Computed values

SnPd2Mg3 [P4/mmm, No. 123] | DFT (r2SCAN) | d_NN(Mg–Pd) 2.72 Å | minimum Sn–Sn interatomic distance 3.11 Å
AlRhVTi [F-43m, No. 216] | DFT (r2SCAN) | energy above the ground-state hull 0.0 meV atom⁻¹ | E_coh 5.37 eV/atom | ρ_calc 6.54 g/cm^3
SnCo [P63/mmc, No. 194] | DFT (r2SCAN) | Co-3d N(E_F) per eV per Co atom 0.60 | Sn-5s N(E_F) per eV per Sn atom 0.033 | Sn-5p N(E_F) per eV per Sn atom 0.32
AlCuTeSe [Cc, No. 9] | DFT (r2SCAN) | main component V_zz of the EFG tensor at Cu 0.84 ×10²¹ V/m² | (V_xx − V_yy)/V_zz at the Cu site 0.54 | unsigned quadrupole coupling constant (QCC) of Cu 4.49 MHz | highest Cu NQR frequency 2.35 MHz | main component V_zz of the EFG tensor at Al -0.195 ×10²¹ V/m² | (V_xx − V_yy)/V_zz at the Al site 0.33